Within MS-B86bl, Nb3CrAl2B2 (P3m1) is found to have a density of states N(E) averaged over approximately EF ± 0.2 eV of 0.462 states/eV per atom.
PdNSe2F6 (Cmmm) was studied in vdW-DF-C09, where its density of states N(E) averaged over approximately EF ± 0.2 eV equals 0.166 states/eV per atom.
Sn2Si2CGe3 (Cmm2) was studied in SOGGA, where its density of states N(E) averaged over approximately EF ± 0.2 eV equals 0.232 states/eV per atom.
Within mBEEF, Hf4C2GeZn (P-6m2) is found to have a density of states N(E) averaged over approximately EF ± 0.2 eV of 0.423 states/eV per atom.
Within MS2, alpha-Ta2C (P-3m1) (+2.25% shear strain between [1-100] and [0001]) (remark: doubtful: the k-mesh, or the interpolation on it, may be too coarse) is found to have a density of states N(E) averaged over approximately EF ± 0.2 eV of 0.240 states/eV per atom.
Within mBEEF, AlTaNi2 (P4/mmm) is found to have a density of states N(E) averaged over approximately EF ± 0.2 eV of 0.617 states/eV per atom and a ⟨vF⟩ of 5.176 10⁵ m/s.
Within HSE, BaSrCuP2 (Cmc21) ((001) in-plane biaxial strain of +2%) is found to have a density of states N(E) averaged over approximately EF ± 0.2 eV of 0.382 states/eV per atom.
SrAg2Ga3 (P6/mmm) was studied in HSE, where its density of states N(E) averaged over approximately EF ± 0.2 eV equals 0.224 states/eV per atom.
Within MS0, NbMoInC (P-3m1) is found to have a density of states N(E) averaged over approximately EF ± 0.2 eV of 0.496 states/eV per atom.
Within optB88-vdW, Ti2PSb (P63/mmc) (uniaxial strain ∥ [11-20]: +1%) is found to have a density of states N(E) averaged over approximately EF ± 0.2 eV of 0.407 states/eV per atom, a strain energy of 0.802 meV atom⁻¹ and a uniaxial stress σ (positive in tension) of 1.321 GPa.
Cu3Au-type PtNi3 ((111) in-plane biaxial strain of +1%) was studied in WC, where its density of states N(E) averaged over approximately EF ± 0.2 eV equals 1.622 states/eV per atom, its ⟨vF⟩ equals 2.538 10⁵ m/s, its DOS spin polarization near EF equals -62.34 %, its maximum spin magnetic moment on a single atom equals 0.719 Bohr magnetons, its magnetocrystalline anisotropy energy (positive for an easy axis) equals 0.063 meV atom⁻¹ and its volumetric magnetocrystalline anisotropy Kmc (positive for easy axis, negative for easy plane) equals 0.854 MJ/m³.
Within HSE, Hf5ZrO3 (R3) is found to have a density of states N(E) averaged over approximately EF ± 0.2 eV of 0.189 states/eV per atom.
FePdSb (P4/nmm) was studied in GGA-PBEsol, where its density of states N(E) averaged over approximately EF ± 0.2 eV equals 0.776 states/eV per atom and its maximum spin magnetic moment on a single atom equals 2.399 Bohr magnetons.
CaAgS2 (P4/mmm) was studied in r²SCAN, where its density of states N(E) averaged over approximately EF ± 0.2 eV equals 0.342 states/eV per atom and its ⟨vF⟩ equals 6.377 10⁵ m/s.
Within HISS, Y2CoIr2Rh (C2/m) is found to have a density of states N(E) averaged over approximately EF ± 0.2 eV of 0.392 states/eV per atom.
Cr3Ru5 (Cmmm) (on the lattice of Cr3Ni5) was studied in GGA-PBEsol, where its density of states N(E) averaged over approximately EF ± 0.2 eV equals 1.003 states/eV per atom.